1. Ba₃Ag₃Cd₂InGe₆ (F222): SCAN+rVV10 (remark: doubtful: it includes the strain energy of another functional's geometry) ΔE_f -0.44 eV atom⁻¹
2. Mg₃Sn₃Se₄Te₂ (C2/m): hybrid DFT (HSE06) (remark: doubtful: it includes the strain energy of another functional's geometry) ΔE_f -0.70 eV atom⁻¹
3. W₄S₆TeSe (Pm): PET-MAD-S 1.6 (machine-learned potential) (remark: doubtful: it includes the strain energy of another functional's geometry) ΔE_f -0.77 eV atom⁻¹
4. ScPTe (P4/nmm): DFT-PBEsol ΔE_f -1.04 eV atom⁻¹
5. InRu₂P (Cmcm): MACE-MPA-0 (machine-learned potential) (remark: doubtful: it relaxed to a cell whose proportions differ from the given one's by over 8%) ΔE_f -0.36 eV atom⁻¹
6. Ag₃TlTiS₄ (P4̄3m): PET-OMAD-S (machine-learned potential) ΔE_f -0.55 eV atom⁻¹
7. Hf₄NbVSe₆Te₆ (P1): PET-OMat-S (machine-learned potential) (remark: doubtful: it includes the strain energy of another functional's geometry) ΔE_f -0.88 eV atom⁻¹
8. Ag₃BrI₂ (Imm2): DFT-PBEsol ΔE_f -0.36 eV atom⁻¹